Relaxed structures from a DFT study of gaseous YCp2(SiH3); name: bis(cyclopentadienyl)(silyl)yttrium

They can include metastable forms and fragments. An ion may have rearranged or come apart. Learned potentials proposed many of the starting structures.

The neutral form of YCp2(SiH3) (10 C, 13 H, 1 Si and 1 Y atoms, singlet), relaxed in ωB97X-D3(BJ):
25
pbc="F F F"
Y -0.042 -0.128 -0.024
C -1.461 -0.264 -2.207
C -0.2 0.268 -2.587
C -0.067 1.553 -2.002
C -1.245 1.817 -1.255
C -2.104 0.693 -1.384
H -1.866 -1.234 -2.494
H 0.529 -0.217 -3.24
H 0.782 2.229 -2.118
H -1.46 2.733 -0.702
H -3.093 0.585 -0.935
C 2.227 -0.463 1.202
C 2.248 0.86 0.688
C 1.265 1.614 1.381
C 0.639 0.754 2.32
C 1.233 -0.531 2.21
H 2.869 -1.287 0.886
H 2.918 1.24 -0.086
H 1.045 2.671 1.23
H -0.151 1.034 3.02
H 0.978 -1.411 2.801
Si -1.098 -2.702 0.658
H -1.834 -2.661 1.974
H -0.045 -3.749 0.914
H -2.069 -3.402 -0.251

The cation of YCp2(SiH3) (10 C, 13 H, 1 Si and 1 Y atoms, charge +1, doublet), relaxed in ωB97X-D3(BJ):
25
pbc="F F F"
Y -0.092 0.428 -0.112
C -0.13 1.676 2.138
C 0.688 0.532 2.341
C -0.133 -0.623 2.22
C -1.458 -0.192 1.95
C -1.457 1.228 1.899
H 0.193 2.717 2.211
H 1.744 0.542 2.617
H 0.189 -1.657 2.355
H -2.33 -0.836 1.836
H -2.332 1.863 1.747
C -1.857 -0.643 -1.604
C -1.123 0.224 -2.456
C 0.196 -0.287 -2.575
C 0.274 -1.48 -1.801
C -0.992 -1.695 -1.199
H -2.912 -0.544 -1.342
H -1.516 1.107 -2.966
H 0.987 0.125 -3.205
H 1.134 -2.147 -1.733
H -1.266 -2.542 -0.568
Si 2.882 0.3 -0.341
H 3.496 -0.167 -1.599
H 2.015 1.519 -0.598
H 3.8 0.553 0.787

The anion of YCp2(SiH3) (10 C, 13 H, 1 Si and 1 Y atoms, charge -1, doublet), relaxed in ωB97X-D3(BJ):
25
pbc="F F F"
Y 0.355 -0.363 -0.354
C -2.04 0.187 -1.35
C -1.261 -0.187 -2.471
C -0.257 0.796 -2.661
C -0.41 1.777 -1.648
C -1.509 1.395 -0.829
H -2.881 -0.374 -0.94
H -1.39 -1.093 -3.066
H 0.503 0.789 -3.443
H 0.209 2.666 -1.516
H -1.89 1.941 0.036
C 2.107 1.259 0.714
C 0.98 1.3 1.579
C 0.872 0.04 2.215
C 1.928 -0.781 1.746
C 2.7 -0.029 0.825
H 2.465 2.076 0.085
H 0.313 2.151 1.724
H 0.091 -0.262 2.915
H 2.09 -1.825 2.019
H 3.585 -0.377 0.294
Si -1.302 -2.448 0.791
H -2.343 -1.837 1.719
H -0.716 -3.506 1.706
H -2.199 -3.294 -0.092

The neutral form of YCp(SiH3) (5 C, 8 H, 1 Si and 1 Y atoms, doublet), relaxed in ωB97X-D3(BJ):
15
pbc="F F F"
Y 0.333 0.471 1.442
C -0.635 1.172 -0.843
C 0.434 2.068 -0.585
C 1.642 1.326 -0.613
C 1.317 -0.028 -0.888
C -0.089 -0.121 -1.043
H -1.694 1.434 -0.894
H 0.342 3.141 -0.405
H 2.646 1.725 -0.46
H 2.026 -0.852 -0.982
H -0.651 -1.025 -1.28
Si -1.169 -1.931 1.652
H -2.505 -1.811 0.972
H -0.503 -3.067 0.925
H -1.496 -2.502 3.002

The cation of YCp(SiH3) (5 C, 8 H, 1 Si and 1 Y atoms, charge +1, singlet), relaxed in ωB97X-D3(BJ):
15
pbc="F F F"
Y 0.008 0.513 1.422
C 0.165 2.084 -0.554
C 1.465 1.54 -0.372
C 1.396 0.147 -0.64
C 0.058 -0.173 -0.995
C -0.703 1.026 -0.933
H -0.108 3.138 -0.455
H 2.365 2.101 -0.11
H 2.231 -0.558 -0.609
H -0.31 -1.152 -1.3
H -1.766 1.118 -1.167
Si -1.049 -2.069 1.457
H -2.256 -2.112 0.577
H -0.048 -3.015 0.879
H -1.445 -2.588 2.799

The anion of YCp(SiH3) (5 C, 8 H, 1 Si and 1 Y atoms, charge -1, singlet), relaxed in ωB97X-D3(BJ):
15
pbc="F F F"
Y -0.156 0.705 1.494
C 1.442 0.323 -0.56
C 0.189 -0.198 -0.974
C -0.722 0.883 -1.072
C -0.024 2.077 -0.752
C 1.312 1.731 -0.436
H 2.346 -0.257 -0.37
H -0.037 -1.248 -1.165
H -1.776 0.81 -1.344
H -0.455 3.078 -0.718
H 2.097 2.419 -0.117
Si -0.93 -2.087 1.551
H -2.034 -2.428 0.567
H 0.167 -3.028 1.091
H -1.418 -2.781 2.803
